compound; symmetry; theory; heat of formation [eV atom⁻¹]
orthorhombic ordered Cd0.8Mg0.2Se0.4Te0.6; #44; DFT-HSE06; -0.75